DFT results

FeBr2Cl in C2/c
functional: r2SCAN+U+rVV10
net spin moment: 0.00 Bohr magnetons per atom

cubic BMgRu$_{6}$Zr in F$\bar{4}$3m
functional: r2SCAN
net spin moment: 0.17 Bohr magnetons per atom

ScMnB4 in Cmmm
functional: r2SCAN
net spin moment: 0.00 Bohr magnetons per atom

monoclinic HgPtSe$_{2}$ in C2/m
functional: r2SCAN+rVV10
net spin moment: 0.00 Bohr magnetons per atom